Simulation summary

1. CaLa2YRh (P4/mmm, #123): r2SCAN nearest-neighbour La–Rh distance 2.81 Å, nearest-neighbour Y–Rh distance 2.84 Å, nearest-neighbour Ca–Y distance 3.97 Å